PET-MAD-S 1.6 (machine-learned potential) gives orthorhombic MoAl$_{2}$ (Cmcm, orthorhombic) a ΔH$_{f}$ of -0.31 eV/atom.

DFT (PBEsol) gives tetragonal HfZrNi$_{12}$Sb$_{2}$ (I4/mmm, tetragonal) a ΔH$_{f}$ of -0.35 eV/atom.

r2SCAN+rVV10 gives monoclinic Mn$_{8}$Os$_{2}$SiGe (C2/m, monoclinic) (remark: doubtful: it includes the strain energy of another functional's geometry) a ΔH$_{f}$ of -0.01 eV/atom.

hybrid DFT (HSE06) predicts that monoclinic InGa$_{3}$P$_{3}$Sb (Pm, monoclinic) has a ΔH$_{f}$ of -0.32 eV/atom.

DFT (PBEsol) predicts that monoclinic SrAgAuSnS$_{4}$ (C2, monoclinic) has a ΔH$_{f}$ of -0.72 eV/atom.

PET-OMat-S (machine-learned potential) gives tetragonal Y$_{8}$InSe$_{4}$ (I4/m, tetragonal) a ΔH$_{f}$ of -1.10 eV/atom.

PET-OMat-S (machine-learned potential) predicts that hexagonal Ta$_{3}$S$_{4}$ (P6$_{3}$/m, hexagonal) has a ΔH$_{f}$ of -1.02 eV/atom.

MS0 predicts that orthorhombic Hf$_{5}$ZrP$_{2}$As$_{2}$ (Amm2, orthorhombic) (remark: doubtful: it includes the strain energy of another functional's geometry) has a ΔH$_{f}$ of -0.83 eV/atom.

DFT (PBEsol) predicts that TiCoNiCu (P4mm) has a ΔH$_{f}$ of -0.25 eV/atom.

DFT-LDA gives orthorhombic YIrGe (Pnma, orthorhombic) (remark: doubtful: it includes the strain energy of another functional's geometry) a ΔH$_{f}$ of -0.99 eV/atom.

WC gives rhombohedral ScInAl$_{2}$N$_{4}$ (R-3m, rhombohedral) (remark: doubtful: it includes the strain energy of another functional's geometry) a ΔH$_{f}$ of -1.26 eV/atom.

r2SCAN+rVV10 predicts that tetragonal Ni$_{2}$AuIn$_{2}$ (P4/mbm, tetragonal) (remark: doubtful: it includes the strain energy of another functional's geometry) has a ΔH$_{f}$ of -0.14 eV/atom.